According to TPSSh, ordered Mg0.4Cd0.4Zn0.2Se (I-4m2) has a calculated Eg of 2.2 eV.
According to DFT-r2SCAN, MgZn2O3 (P63mc) has a cell length a of 3.251 Å, a unit-cell edge length c of 15.48 Å, a D_calc of 4.758 g/cm³ and a mean nearest-neighbor separation of 1.971 Å.
According to AM05, Co2NiIn2 (R3m) (with the lattice vectors of Co2NiAl2) has a magnetic moment per atom of 0.4 μB/atom.
At the DFT (LDA) level, CdAlPS (R3m) (remark: without LO-TO splitting) shows a highest phonon wavenumber at q = 0 (without LO–TO splitting) of 431 cm-1.
According to PET-OMat-S (machine-learned potential), ScRh2NiB (P4/mmm) has a formation energy from the elements of -0.7 eV atom⁻¹.
At the AM05 level, TaSi2C3 (P3m1) (uniaxially strained by -1% along [0001]) shows a calculated Eg of 0.0 eV.
According to DFT-r2SCAN, MgZn5CdTe7 (Cm) has a volume per atom of 30 Å3/atom.
At the DFT-PBEsol level, ScZrNi2 (Fm-3m) shows a lowest optical-branch frequency at the BZ center (negative for an imaginary mode) of 68.91 cm-1.
At the PET-OMat-S+D3(BJ) (machine-learned potential) level, InAu2AsS4 (P1) shows a formation energy from the elements of -0.2 eV atom⁻¹.
According to DFT-HSE06, ScInS2 (P63/mmc) ((0001) in-plane biaxial strain of -1.5%) (remark: without LO-TO splitting) has a highest phonon wavenumber at q = 0 (without LO–TO splitting) of 389 cm-1.
According to DFT-PBEsol, La2YAlO6 (R-3) (remark: doubtful: two programs disagree under PBEsol) has an average electron effective mass of 2.86 m0.
At the DFT-PBEsol level, BaMnGe (P4/nmm) (-2% biaxial strain in the (100) plane) shows a magnetic moment per atom of 0.8 μB/atom.
At the DFT-r2SCAN level, ordered Cd2PdGa0.5Al0.5 (P-6m2) shows a density of states within about 0.2 eV of the Fermi energy of 0.213 states/eV per atom.
According to DFT-PBEsol, Ti4Mo3Rh (Pmmm) has a formation energy from the elements of -0.3 eV atom⁻¹.
At the DFT-HSE06 level, Ba3MgO (Pm-3m) shows a density of states within about 0.4 eV of the Fermi energy of 0.766 states/eV per atom.
According to DFT-PBEsol, HfNi2Si2 (I4/mmm) (at 5 gigapascals) (remark: without LO-TO splitting) has a highest phonon wavenumber at q = 0 (without LO–TO splitting) of 543 cm-1.